Calculated properties

| formula | space group | system | functional | density of states within about 0.2 eV of the Fermi level [states/eV per atom] |
|---|---|---|---|---|
| chromium platinum boride (Cr2PtB2) | Immm, No. 71 | lattice parameters set to Cr2NiB2 values | HSEsol | 0.347 |